rev-vdW-DF2//r²SCAN+rVV10 gives the etch step (*O)2SiF2 + H(g) → (*O)SiF2• + *OH (H• breaking the Si-O back bond, from the O side; once the site has reacted with 1 HF) on amorphous SiO₂ surface bearing 4.1 OH per square nanometer (at a site with one Si that starts bonded to F at 1.57, F at 1.58, O at 1.60 and O at 1.61 Å, whose 1.61 Å bond breaks, 1.45 nm² cell) (remark: r2SCAN+rVV10 missed its lab check on barriers; a lower path may exist; one patch of a glass that a learned potential made; one site of one small amorphous model; semilocal DFT tends to lower or remove radicals' barriers; the surface is metastable, as it has a lower form) an E(TS) − E(adsorbed reactants) of 1.19 eV, a barrier height relative to the separated reactants of 1.15 eV, a reverse activation energy of 1.04 eV and an effective barrier (largest energy rise from an earlier to a later state along the pathway) of 1.19 eV.
HSE06-D3(BJ)//r²SCAN+rVV10 with a ωB97M-V cluster correction gives the reaction Cl* + H* → HCl(g) (recombinative desorption) at neighbouring atoms of two dimers in one row (Si-Cl and Si-H) on otherwise H-covered Ge(001)-2×1, with its top layer of Si (2.56 nm² cell) (remark: r2SCAN+rVV10 missed its lab check on barriers; a state with two lone dangling bonds may have a lower, spin-polarized form; the saddle may be that of another motion) an activation energy of 3.18 eV and a reverse barrier from the adsorbed products of -0.01 eV.
RPBE//r²SCAN+rVV10 predicts that the etch step (*Si)2(*SiF)SiF + ClF(g) → (*Si)(*SiF)SiF2 + *SiCl (ClF breaking the Si-Si back bond) on Si(100)-(2×1), with one F on each dimer atom (1.18 nm² cell) (remark: r2SCAN+rVV10 missed its lab check on barriers; a lower path may exist) has an E(TS) − E(adsorbed reactants) of 0.47 eV, a barrier height relative to the separated reactants of 0.65 eV, a reverse activation energy of 3.52 eV and an effective barrier (largest energy rise from an earlier to a later state along the pathway) of 0.65 eV.